Computed values

monoclinic NaSbS2 [C2/c], interstitial Sb
functional: r2SCAN with HSE06 band edges
remark: further charges may be stable
number of unpaired electrons per defect of charge +3: 0.00
number of unpaired electrons per defect of charge +1: 0.00
number of unpaired electrons per defect of charge 0: 1
number of unpaired electrons per defect of charge -1: 0.00